First-principles data

r²SCAN+SOC gives ZnCd4S3Se2 (space group Cm) a mh* (harmonic average over directions) of 0.317 m0.
hybrid DFT (HSE06) predicts that Y substituting for La in LaAl4 (space group Immm) (1 in 5) has an electronic DOS in a window of about ±0.4 eV centered on the Fermi energy of 0.418 states/eV per atom.